Computed values

Crystal	Case	Functional	Remark	Result
ZnO:Pb (P6₃mc) with [Pb] = 5.9×10²⁰ cm⁻³ (1.39% of Zn sites)	periodic charge-neutral doping, pristine r2SCAN lattice constants, SOC not included	r2SCAN meta-GGA	not checked against measurements	CB group velocity divided by that of the pristine host, corrected for supercell folding and taken at the level one electron per impurity atom would reach 0.95; conduction-band unfolding weight at the nominal Fermi energy for one electron per impurity 87 %; site-projected CB weight on Pb (at the filling level for 1 electron/dopant) 2.2 %; projected weight of the undoped conduction band on the atom to be replaced, at the level one electron per dopant would reach 0.6 %
hexagonal 2H-MoSe2 (P63/mmc) with Se sites 1% occupied by O (3.2×10²⁰ dopants/cm³)	bulk layered material, ordered neutral dopants, lattice constants fixed at pristine r2SCAN+rVV10 values, SOC neglected	LAK on r²SCAN+rVV10 geometries	not checked against measurements	CB group velocity divided by that of the pristine host, corrected for supercell folding and taken at the level one electron per impurity atom would reach 0.96; conduction-band unfolding weight at the nominal Fermi energy for one electron per impurity 97 %; site-projected CB weight on O (at the filling level for 1 electron/dopant) 0.3 %; projected weight of the undoped conduction band on the atom to be replaced, at the level one electron per dopant would reach 0.2 %
2H-MoSe2 (P63/mmc) with V on 4.17% of the Mo sites (6.7×10²⁰ cm⁻³)	bulk layered crystal, periodic array of neutral dopants, at the undoped r2SCAN+rVV10 lattice, no spin-orbit coupling	TASK on r²SCAN+rVV10 geometries	not checked against measurements	v_doped/v_undoped (band velocity at the Fermi surface, supercell folding corrected) 0.89; retained spectral weight (unfolded band, Fermi surface) 72 %; V band character at EF 13 %; site-projected band weight at the Fermi surface (replaced atom, before doping) 3.2 %
tungsten-doped anatase TiO2 (I41/amd), 6.25% Ti-site substitution, 1.8×10²¹ cm⁻³	periodic charge-neutral doping, pristine r2SCAN lattice constants, SOC not included	r2SCAN meta-GGA	not checked against measurements; the band is ill-defined at some k-points	v_doped/v_undoped (band velocity at the Fermi surface, supercell folding corrected) 0.99; retained spectral weight (unfolded band, Fermi surface) 88 %; W band character at EF 5.3 %; site-projected band weight at the Fermi surface (replaced atom, before doping) 6.0 %
InN:Te (P6₃mc) with [Te] = 8.9×10²⁰ cm⁻³ (2.78% of N sites)	periodic charge-neutral doping, pristine r2SCAN lattice constants, SOC not included	TASK on r²SCAN geometries	not checked against measurements	v_doped/v_undoped (band velocity at the Fermi surface, supercell folding corrected) 1; retained spectral weight (unfolded band, Fermi surface) 94 %; Te band character at EF 1.3 %; site-projected band weight at the Fermi surface (replaced atom, before doping) 1.7 %
Mg-doped InSb (F-43m, 2.3×10²⁰ cm⁻³, 1.56% of In sites substituted)	periodic doping, neutral charge state, lattice vectors held at pristine r2SCAN+rVV10 values, SOC off	r2SCAN meta-GGA	not checked against measurements	v_doped/v_undoped (band velocity at the Fermi surface, supercell folding corrected) 0.98; retained spectral weight (unfolded band, Fermi surface) 99 %; Mg band character at EF 0.1 %; site-projected band weight at the Fermi surface (replaced atom, before doping) 0.3 %
Zr-doped Zn2SnO4 (P4122), 12.5% Zr_Sn, 1.5×10²¹ cm⁻³	periodic charge-neutral doping, pristine r2SCAN lattice constants, SOC not included	HSE06 on r²SCAN geometries	not checked against measurements	CB group velocity divided by that of the pristine host, corrected for supercell folding and taken at the level one electron per impurity atom would reach 1; conduction-band unfolding weight at the nominal Fermi energy for one electron per impurity 94 %; site-projected CB weight on Zr (at the filling level for 1 electron/dopant) 0.8 %; projected weight of the undoped conduction band on the atom to be replaced, at the level one electron per dopant would reach 3.0 %
Te-substituted In2O3 (Ia-3, 3.12% of In atoms replaced, dopant density 9.5×10²⁰ cm⁻³)	ordered neutral dopants, site CN = 6 (O neighbors), undoped-host lattice (r2SCAN), site sym. 3, w/o SOC	LAK on r²SCAN geometries	not checked against measurements; another form is close in energy, and other methods may prefer it	v_doped/v_undoped (band velocity at the Fermi surface, supercell folding corrected) 0.90; retained spectral weight (unfolded band, Fermi surface) 84 %; Te band character at EF 2.9 %; site-projected band weight at the Fermi surface (replaced atom, before doping) 1.8 %